{"formula": "Ca2Zn2Al", "sg": "Immm", "xc": "PET-MAD-S 1.6 (machine-learned potential)", "bulk modulus B [GPa]": 42}
{"formula": "K3NaC4N4", "sg": "Fmm2", "xc": "PET-OMAD-S (machine-learned potential)", "bulk modulus B [GPa]": 19}
{"formula": "tetragonal AuLaScSi2", "sg": "I-4m2", "xc": "PET-MAD-S 1.6 (machine-learned potential)", "bulk modulus B [GPa]": 83}
{"formula": "triclinic AuHfInNb3", "sg": "P1", "xc": "PET-MAD-S 1.6 (machine-learned potential)", "bulk modulus B [GPa]": 140}